{"formula": "rhombohedral NaBaSr3Ta3O12", "sg": "R-3m", "xc": "MACE-MPA-0 (machine-learned potential)", "highest zone-centre vibration of the computed cell [cm⁻¹]": 807.4}
{"formula": "orthorhombic Mg2Cd4Y3Ag3", "sg": "Imm2", "xc": "PBEsol", "longitudinal speed of sound in a polycrystal [km/s]": 3.820, "transverse speed of sound in a polycrystal [km/s]": 1.922, "elastic Debye temperature [K]": 233.1}
{"formula": "monoclinic Cs2MoO2S2", "sg": "C2/c", "case": "(001) surface plane, 8.7 Å thick layer", "xc": "LDA", "electron affinity [eV]": 3.20}
{"formula": "monoclinic Ba2CaNbO6", "sg": "C2/m", "case": "(010) surface plane, 5.9 Å thick layer", "xc": "EV93", "work function [eV]": 4.50}
{"formula": "tetragonal HfVAu4", "sg": "P4/mmm", "case": "(110) surface plane, 9.8 Å thick layer", "xc": "LDA", "remark": "doubtful: it includes the strain energy of another functional's geometry", "surface energy [J/m²]": 1.61}
{"formula": "tetragonal TaRh2Al", "sg": "P4/mmm", "xc": "r2SCAN+SOC", "density of states within about 0.2 eV of the Fermi level [states/eV per atom]": 0.484, "mean Fermi velocity [10⁵ m/s]": 6.078}
{"formula": "tetragonal Sc5Ag4In", "sg": "P4/mmm", "xc": "OFR2", "density of states within about 0.2 eV of the Fermi level [states/eV per atom]": 0.767}
{"formula": "wolframite NiWO4", "case": "Sc at the W position (Sc_W), 1 out of 4", "xc": "r²SCAN", "remark": "not the ground state", "lattice constant a [Å]": 4.499, "lattice constant b [Å]": 5.517, "lattice constant c [Å]": 4.981, "mean distance from the doped site to its 6 nearest neighbours [Å]": 2.107, "change in volume per atom [%]": -2.838}
{"formula": "monoclinic Mo7Ag", "sg": "C2/m", "case": "Li at the Ag position (Li_Ag), 1 out of 4", "xc": "r²SCAN", "lattice constant a [Å]": 5.458, "lattice constant b [Å]": 8.894, "lattice constant c [Å]": 5.469, "mean distance from the doped site to its 14 nearest neighbours [Å]": 2.883, "change in volume per atom [%]": -0.837}
{"formula": "α-CuInSe2", "case": "Fe at the Cu position (Fe_Cu), 25% Fe doping", "xc": "sX-LDA", "remark": "doubtful: the moment doesn't fit the electron count, so bands are partly filled on this k-mesh", "theoretical widest gap near the Fermi level [eV]": 0.792, "theoretical gap between filled and empty levels [eV]": 0.000, "net spin moment of the cell [μB]": 3.75, "largest spin moment on one atom [μB]": 3.802, "experiment": "undoped CuInSe2 (I-42d): band gap = 1.04 eV (298 K)"}
{"formula": "tetragonal Ta3Nb4N7", "sg": "I4/mmm", "case": "Bi at the Nb position (Bi_Nb) (site 1 of 2), 25% Bi doping", "xc": "r²SCAN", "mean distance from the doped site to its 6 nearest neighbours [Å]": 2.824, "change in volume per atom [%]": 13.39}
{"formula": "tetragonal VRuNiGa", "sg": "I-4m2", "case": "(100) surface plane, 7.6 Å thick layer", "xc": "r²SCAN", "work function [eV]": 4.71}
{"formula": "monoclinic Ti6In6PN2", "sg": "C2/m", "xc": "SOGGA11", "density of states within about 0.4 eV of the Fermi level [states/eV per atom]": 0.579}
{"formula": "RuCoAl2", "sg": "P4mm", "case": "Au substituting for Co (site 3 of 3), 1 in 12", "xc": "MACE-MPA-0 (machine-learned potential)", "substitution energy [eV]": 0.45}
{"formula": "tetragonal Cu4LaSb3O4S2Se2", "sg": "I4mm", "xc": "r²SCAN", "electron effective mass [electron masses]": 0.21}
{"formula": "Ti2WMoTe8", "sg": "P-6m2", "case": "Ta substituting for W, 1 in 4", "xc": "r2SCAN+rVV10", "density of states within about 0.4 eV of the Fermi level [states/eV per atom]": 0.387}
{"formula": "rhombohedral ScSnO2", "sg": "R-3m", "case": "Mn at the Sn position (Mn_Sn), 1 out of 7", "xc": "PBEsol", "remark": "doubtful", "substitution energy [eV]": 0.06}
{"formula": "orthorhombic CaPtSi", "sg": "Pnma", "case": "(010) surface plane, 6.5 Å thick layer", "xc": "rev-vdW-DF2", "density of states within about 0.2 eV of the Fermi level [states/eV per atom]": 0.511}
{"formula": "orthorhombic MgZn2Te3", "sg": "C2221", "case": "(110) surface plane, 17.7 Å thick layer", "xc": "PBEsol", "ionization energy [eV]": 5.56}
{"formula": "triclinic ScCu5Ga6Si", "sg": "P1", "case": "long dopant–dopant distance", "xc": "MACE-MPA-0 (machine-learned potential)", "interaction energy of the pair (negative for attraction) [eV]": -0.115}
{"formula": "cubic NbMo15", "sg": "Pm-3m", "xc": "optPBE-vdW", "density of states within about 0.4 eV of the Fermi level [states/eV per atom]": 0.630}
{"formula": "tetragonal RuNiGe4", "sg": "I4/mcm", "xc": "r²SCAN", "formation energy [eV per atom]": -0.09}
{"formula": "full-Heusler MnCo2Si", "case": "Li at the Co position (Li_Co), 1 out of 16", "xc": "r²SCAN", "substitution energy [eV]": 1.19}
{"formula": "trigonal TaNb3V2C3", "sg": "P3m1", "case": "neutral Nb-site vacancy (v_Nb) (site 2 of 3), periodic cell with 36 atoms", "xc": "r²SCAN", "density of states within about 0.4 eV of the Fermi level [states/eV per atom]": 0.487}